When a Ga atom (bonded to 4 O at 1.83 to 1.87 Å) in amorphous oxide with a metal composition of In:Ga:Zn = 1:2:1 (defect-free quenched configuration #1) is calculated with r²SCAN with semicore states (remark: such values missed their lab check; a learned potential made the glass), the ⁷¹Ga NMR quadrupolar coupling parameter C_Q is 9.4 MHz.